| Crystal | Symmetry | Case | Theory | Strain-induced change in total energy [meV atom⁻¹] | Half-trace of the in-plane stress tensor (compression negative) [GPa] |
|---|---|---|---|---|---|
| tetragonal GeHgIn₂Sr | I4mm | -0.8% (110) biaxial strain | PET-MAD-S 1.6 (machine-learned potential) | 0.746 | -0.564 |
| L12 Pd₃Sn | Pm3̄m | +1.5% (111) biaxial strain, out-of-plane dimension fixed | LDA | 9.126 | 6.115 |
| Ni4N | Pm-3m | +2.4% biaxial strain in the (001) plane, other dimensions held | MS-B86bl | 14.82 | 10.08 |
| cubic AlCoMn₂ | F4̄3m | +3% (110) biaxial strain, out-of-plane dimension fixed | PET-OMat-S+D3(BJ) (machine-learned potential) | 27.37 | 10.52 |
| rhombohedral BiGaMg₂O₆ | R3 | -4.5% (101̄0) biaxial strain, out-of-plane dimension fixed | GGA-PBEsol | 54.46 | -19.37 |
| rhombohedral AuBa₂ClO₂ | R3̄m | -1% (112̄0) biaxial strain | r²SCAN | 1.026 | -0.635 |
| tetragonal GeO₄Ti | I4̄m2 | -1% (001) biaxial strain | PET-OMAD-S (machine-learned potential) | 2.024 | -2.952 |
| cubic AgBaBiSr | F4̄3m | +1.5% (111) biaxial strain | r²SCAN | 2.709 | 0.817 |